Simulation summary

DFT-PBEsol gives Ga3Al2P4N (R3m) an elastic tensor component C44 of 43.20 GPa, an isotropic Poisson ratio (VRH) of 0.285, an empirically estimated Vickers hardness of 6.968 GPa, a polycrystalline longitudinal sound velocity of 6.530 km/s, a transverse acoustic velocity vT in polycrystalline form of 3.579 km/s and a θD from elastic constants of 449.3 K.

PET-OMat-S (machine-learned potential) gives Ru1 Ti1 Zr1 (I4mm) an elastic tensor component C44 of 56.26 GPa, an isotropic Poisson ratio (VRH) of 0.317, a polycrystalline longitudinal sound velocity of 5.428 km/s, a transverse acoustic velocity vT in polycrystalline form of 2.812 km/s and a θD from elastic constants of 362.6 K.

PET-OMat-S (machine-learned potential) predicts that As5 In4 Y1 (I-4m2) has an elastic tensor component C44 of 6.93 GPa, an isotropic Poisson ratio (VRH) of 0.382, a polycrystalline longitudinal sound velocity of 3.582 km/s, a transverse acoustic velocity vT in polycrystalline form of 1.565 km/s and a θD from elastic constants of 168.2 K.

MACE-MPA-0 (machine-learned potential) gives ordered Cd0.5Zn0.5Se0.25Te0.75 (P-4m2) an elastic tensor component C44 of 21.85 GPa, an isotropic Poisson ratio (VRH) of 0.331, a polycrystalline longitudinal sound velocity of 3.433 km/s, a transverse acoustic velocity vT in polycrystalline form of 1.726 km/s and a θD from elastic constants of 182.5 K.

PET-OMAD-S (machine-learned potential) gives Cu2 La1 P2 Sr1 (P-3m1) an elastic tensor component C44 of 51.69 GPa, an isotropic Poisson ratio (VRH) of 0.242, a polycrystalline longitudinal sound velocity of 5.002 km/s, a transverse acoustic velocity vT in polycrystalline form of 2.918 km/s and a θD from elastic constants of 356.7 K.

PET-OMat-S (machine-learned potential) predicts that PtCuAl2 (I4/mmm) (remark: doubtful: it relaxed to a cell whose proportions differ from the given one's by over 8%) has an elastic tensor component C44 of 73.46 GPa, an isotropic Poisson ratio (VRH) of 0.385, a polycrystalline longitudinal sound velocity of 4.750 km/s, a transverse acoustic velocity vT in polycrystalline form of 2.058 km/s and a θD from elastic constants of 287.2 K.

PET-OMat-S (machine-learned potential) predicts that Al4 Cu1 Ir5 (P4/mmm) has an elastic tensor component C44 of 124.4 GPa, an isotropic Poisson ratio (VRH) of 0.280, a polycrystalline longitudinal sound velocity of 5.221 km/s, a transverse acoustic velocity vT in polycrystalline form of 2.885 km/s and a θD from elastic constants of 400.8 K.

PET-OMAD-S (machine-learned potential) gives Ru1 Ta2 Zr1 (P4mm) an elastic tensor component C44 of 68.82 GPa, an isotropic Poisson ratio (VRH) of 0.340, a polycrystalline longitudinal sound velocity of 4.406 km/s, a transverse acoustic velocity vT in polycrystalline form of 2.168 km/s and a θD from elastic constants of 279.9 K.

MACE-MPA-0 (machine-learned potential) gives Cs3Au2Br (P4/mmm) an elastic tensor component C44 of 4.79 GPa, an isotropic Poisson ratio (VRH) of 0.287, a polycrystalline longitudinal sound velocity of 1.828 km/s, a transverse acoustic velocity vT in polycrystalline form of 0.999 km/s and a θD from elastic constants of 95.95 K.

PET-OMAD-S (machine-learned potential) predicts that ordered Cd0.2Zn0.8Te (R3m) has an elastic tensor component C44 of 18.35 GPa, an isotropic Poisson ratio (VRH) of 0.306, a polycrystalline longitudinal sound velocity of 3.583 km/s, a transverse acoustic velocity vT in polycrystalline form of 1.894 km/s and a θD from elastic constants of 204.7 K.

DFT-PBEsol predicts that N2 P1 Rb1 (I4/mcm) has an elastic tensor component C44 of 11.23 GPa, a frequency of the highest optical mode at Γ in the computed cell of 1384 1/cm, a ΔE_mix vs. I4/mcm RbN3 and I4/mcm RbP3 of 205.3 meV atom⁻¹, an isotropic Poisson ratio (VRH) of 0.262, a polycrystalline longitudinal sound velocity of 3.410 km/s and a transverse acoustic velocity vT in polycrystalline form of 1.937 km/s.

DFT-PBEsol gives Be1 Cd2 Hg2 Se5 (I-4m2) an elastic tensor component C44 of 24.41 GPa, an isotropic Poisson ratio (VRH) of 0.356, a polycrystalline longitudinal sound velocity of 3.466 km/s, a transverse acoustic velocity vT in polycrystalline form of 1.639 km/s and a θD from elastic constants of 185.6 K.

MACE-MPA-0 (machine-learned potential) gives ordered LiNbSe1.5S0.5 (P3m1) an elastic tensor component C44 of 37.19 GPa, an isotropic Poisson ratio (VRH) of 0.225, a polycrystalline longitudinal sound velocity of 4.887 km/s, a transverse acoustic velocity vT in polycrystalline form of 2.910 km/s and a θD from elastic constants of 367.1 K.

SevenNet-l3i5+D3(BJ) (machine-learned potential) gives Cd6 Se3 Te4 Zn1 (R3m) an elastic tensor component C44 of 10.30 GPa, an isotropic Poisson ratio (VRH) of 0.373, a polycrystalline longitudinal sound velocity of 3.220 km/s, a transverse acoustic velocity vT in polycrystalline form of 1.451 km/s and a θD from elastic constants of 154.9 K.

PET-OMat-S (machine-learned potential) predicts that Al1 I4 Li1 (I-4) has an elastic tensor component C44 of 4.11 GPa, an isotropic Poisson ratio (VRH) of 0.226, a polycrystalline longitudinal sound velocity of 1.449 km/s, a transverse acoustic velocity vT in polycrystalline form of 0.862 km/s and a θD from elastic constants of 79.91 K.

PET-OMAD-S (machine-learned potential) gives ordered LuTlS0.5Se1.5 (P3m1) an elastic tensor component C44 of 21.88 GPa, an isotropic Poisson ratio (VRH) of 0.304, a polycrystalline longitudinal sound velocity of 2.920 km/s, a transverse acoustic velocity vT in polycrystalline form of 1.549 km/s and a θD from elastic constants of 174.1 K.

SevenNet-0 (machine-learned potential) gives Br6 Rb3 Sc1 (R-3) an elastic tensor component C44 of 5.45 GPa, an isotropic Poisson ratio (VRH) of 0.345, a polycrystalline longitudinal sound velocity of 2.521 km/s, a transverse acoustic velocity vT in polycrystalline form of 1.228 km/s and a θD from elastic constants of 120.3 K.

DFT-PBEsol gives ordered Mg0.25Hg0.75S0.5Se0.5 (R3m) an elastic tensor component C44 of 13.00 GPa, an isotropic Poisson ratio (VRH) of 0.373, a polycrystalline longitudinal sound velocity of 3.323 km/s, a transverse acoustic velocity vT in polycrystalline form of 1.494 km/s and a θD from elastic constants of 168.6 K.

DFT-PBEsol gives ordered Cd0.8Hg0.2S0.2Te0.8 (R3m) an elastic tensor component C44 of 12.40 GPa, an isotropic Poisson ratio (VRH) of 0.354, a polycrystalline longitudinal sound velocity of 3.188 km/s, a transverse acoustic velocity vT in polycrystalline form of 1.516 km/s and a θD from elastic constants of 159.6 K.

PET-OMat-S (machine-learned potential) gives Fe4 Re1 (I4/mmm) an elastic tensor component C44 of 135.7 GPa, an isotropic Poisson ratio (VRH) of 0.294, a polycrystalline longitudinal sound velocity of 5.378 km/s, a transverse acoustic velocity vT in polycrystalline form of 2.904 km/s and a θD from elastic constants of 419.7 K.

MACE-MPA-0+D3(BJ) (machine-learned potential) predicts that ordered Cd0.25Zn0.75S0.5Se0.5 (R3m) has an elastic tensor component C44 of 17.53 GPa, an isotropic Poisson ratio (VRH) of 0.346, a polycrystalline longitudinal sound velocity of 4.329 km/s, a transverse acoustic velocity vT in polycrystalline form of 2.101 km/s and a θD from elastic constants of 249.3 K.

DFT-PBEsol predicts that Si5 Sn1 (P3m1) has an elastic tensor component C44 of 43.75 GPa, an isotropic Poisson ratio (VRH) of 0.257, an empirically estimated Vickers hardness of 6.925 GPa, a polycrystalline longitudinal sound velocity of 6.582 km/s, a transverse acoustic velocity vT in polycrystalline form of 3.766 km/s and a θD from elastic constants of 443.4 K.

SevenNet-l3i5 (machine-learned potential) gives ordered Hf0.5Zr0.5SnAs (P4mm) an elastic tensor component C44 of 15.29 GPa, an isotropic Poisson ratio (VRH) of 0.381, a polycrystalline longitudinal sound velocity of 4.161 km/s, a transverse acoustic velocity vT in polycrystalline form of 1.823 km/s and a θD from elastic constants of 221.9 K.

Stillinger-Weber (force field) predicts that ordered ZnSe0.4Te0.6 (I-4m2) has an elastic tensor component C44 of 33.50 GPa, an isotropic Poisson ratio (VRH) of 0.318, a polycrystalline longitudinal sound velocity of 4.447 km/s, a transverse acoustic velocity vT in polycrystalline form of 2.296 km/s and a θD from elastic constants of 257.8 K.